Calculated properties

4H-SiC (space group P6₃mc) in which Be replaces 6.25% of the C atoms (3.0×10²¹ cm⁻³), ordered array of neutral impurities on quasi-cubic (k) sites, 4 nearest-neighbor Si, pure host's r2SCAN lattice, local symmetry 3m, spin-orbit coupling neglected; r²SCAN (remark: not checked against measurements; another form is close in energy, and other methods may prefer it; the moment in the relaxation may come from a coarse k-mesh); magnetic moment per dopant: 0.27 μB
InAs (F-43m) at a substitutional Zr doping level of 5.6×10²⁰ cm⁻³ (In-site dopant fraction x = 3.12%), periodic array of neutral dopants, at the undoped r2SCAN+rVV10 lattice, site symmetry 222, no spin-orbit coupling; r²SCAN (remark: not checked against measurements; another form is close in energy, and other methods may prefer it; dopant states pin the Fermi level, so the carrier count is an estimate); magnetic moment per dopant: 0.93 μB; magnetic moment on Zr: 0.50 μB; magnetic moment on Zr's neighbors: -0.04 μB